Computed values

ordered In₀.₅Ga₀.₅As₀.₃₇₅P₀.₆₂₅ (Amm2, no. 38) / GFN1-xTB (tight binding) / cell volume per atom 24 Å³ per atom
SrPd₂Ge₂(100) slab (I4/mmm, no. 139), 6.5 Å film / r2SCAN (remark: doubtful: it includes the strain energy of another functional's geometry) / surface energy 1.0 J/m²
LaMgSi(110) slab (I4₁md, no. 109), 7.7 Å film / PBEsol / WF 3.4 eV
La₃LuO₄Cl₄ (I4mm, no. 107) / SevenNet-l3i5 (machine-learned potential) / highest zone-center phonon frequency of the computed cell 552.2 cm-1
Al4SbAs3 (P-43m) / MACE-MPA-0 (machine-learned potential) / cell volume per atom 25 Å³ per atom
PbCdSTe(11-20) slab (R3m, no. 160), 4.3 Å film / RPBE / E_vac − E_VBM 5.2 eV
Cd2ZnS2Se (P3m1), Ga substituting for Zn, 1 in 4 / PET-OMat-S (machine-learned potential) / substitution energy E_sub 0.8 eV
MnBi₂Te₄, isolated sheet / PBE / maximum site-projected spin moment 4.106 μB
Hf2Sn2Se7S (Cm) / PBE+D3(BJ) / average distance from S to its 3 nearest neighbors 2.553 Å / average distance from Se to its 3 nearest neighbors 2.698 Å
NaNiSe2 (C2/c), (001) surface, 7.3 Å film / PBE / WF 4.7 eV
ordered W₀.₇₅Mo₀.₂₅S₁.₇₅Te₀.₂₅ (Cm, no. 8), isolated sheet, 1 layer / r2SCAN+D3(BJ) / cleaving energy 0.4 J/m²
SnPbSe₂, isolated sheet / PBEsol / E_form -0.4 eV atom⁻¹
ordered Mg₀.₅Zn₀.₅Sc₂Se₄ (F-43m, no. 216) / PBE (remark: doubtful: it includes the strain energy of another functional's geometry) / E_form -1.5 eV atom⁻¹
SnPtS₄ (C2/m, no. 12), isolated sheet, 1 layer / r2SCAN+rVV10 / electron affinity (EA) 5.0 eV
CsI₃(001) slab (Pnma, no. 62), 15.7 Å film / PBEsol+D3(BJ) (remark: doubtful: it includes the strain energy of another functional's geometry) / surface energy 0.2 J/m²
ordered HfSe₁.₅Te₀.₅ (P3m1, no. 156), selenium-site antimony (site 2 of 3), 1 in 12 / PET-OMat-S (machine-learned potential) (remark: doubtful: it includes the strain energy of another functional's geometry) / substitution energy E_sub 2.5 eV